Computed values

Crystal & Space group & Case & Method & Result \\
\hline
SrMg$_{5}$P$_{4}$ & P$\bar{3}$m1 & - & DFT-r2SCAN & high-frequency dielectric constant ε$_{∞}$ (r2SCAN) 7.34 \\
Rb2Si4O9 & P-1 & temperature: 300 & DFT-HSE06 & lattice thermal conductivity along the most conductive direction at 300 K from the Boltzmann transport equation with HSE06 1.42 W/(m K); average isotopically pure lattice thermal conductivity at 300 K (BTE, HSE06) 1.15 W/(m K); relative weight of the four-phonon channel in the scattering of phonons that carry heat, from HSE06-based Boltzmann transport at 300 K 19.1 %; Λ at κ$_{cum}$/κ$_{L}$ = 0.5 (HSE06 phonon BTE, 300 K) 6.4 nm; κ$_{L}$ along a at 300 K (HSE06, BTE) 1.41 W/(m K); κ$_{ph}$,b (300 K, HSE06 BTE) 1.36 W/(m K) \\